crystal & system & method & remark & initial-state O 1s core-level binding energy shift relative to the O average in the defect-free film [eV] & O 1s BE shift (initial state only, same atom, defective minus pristine) [eV] \\
\hline
amorphous indium-gallium oxide (1:2 In:Ga) & O atom (bonded to 3 Ga; to 4 Ga without the defect; 1.68 Å from the defect) at an O vacancy (charge +2; the missing O was bonded to 3 Ga; nearest metals Ga at 1.9 Å, Ga at 2.2 Å, Ga at 2.6 Å, In at 2.8 Å and Ga at 3.1 Å) & r2SCAN & not checked against measurements; a learned potential made the glass; includes a lasting rearrangement of the glass; without the cell's charged background, about 0.2 eV higher per unit of positive charge; with the core hole its sign may differ & 0.72 & -0.04 \\
amorphous indium-gallium oxide (1:5 In:Ga) & O atom (bonded to 3 Ga; 2.89 Å from the defect) at an O vacancy holding one H (charge +1; as H on metal; the missing O was bonded to 3 Ga; nearest metals Ga at 1.7 Å, Ga at 2.1 Å, Ga at 2.2 Å, Ga at 3.4 Å and Ga at 3.6 Å) & r2SCAN & not checked against measurements; a learned potential made the glass; the structure isn't a minimum in HSE06; without the cell's charged background, about 0.2 eV higher per unit of positive charge; with the core hole its sign may differ & 0.29 & 0.14 \\